Calculated properties

formula; space group; case; measured; method; remark; result
HfPdNiAl; No. 186; Ni-site Au, substituted fraction x = 1/8; -; PBEsol; -; substitutional energy 0.02 eV
Ag₃Te₂; No. 113; -; -; BEEF-vdW; doubtful: it includes the strain energy of another functional's geometry; formation energy from the elements 0.02 eV per atom
CaSi₃; No. 139; Si-site Bi (site 2 of 2), substituted fraction x = 1/48; -; PBEsol; -; electronic density of states near the Fermi level (within about 0.4 eV) 0.349 states/eV per atom
ordered Zr₀.₇₅Ti₀.₂₅Te₂; No. 166; -; -; LDA; -; electronic density of states near the Fermi level (within about 0.4 eV) 0.390 states/eV per atom
Mn2CoO6; -; sheet; -; r2SCAN+rVV10; -; IP 8.39 eV
rhombohedral bismuth ferrite; -; -; a = 5.581, c = 13.876 Å (rhombohedral perovskite, 298 K); r2SCAN; -; "cell length a 5.578 angstrom; c-axis lattice parameter 13.87 angstrom"
Pd₂AgSn; No. 123; neutral vacant Ag site, supercell size: 32 atoms; -; SG4; -; electronic density of states near the Fermi level (within about 0.4 eV) 0.450 states/eV per atom
Ba2Pt3CuGe4; P-4m2; neutral Cu-on-Pt antisite (4-fold site), 30-atom cell, from the pure elements; -; r2SCAN; -; defect formation energy 1.12 eV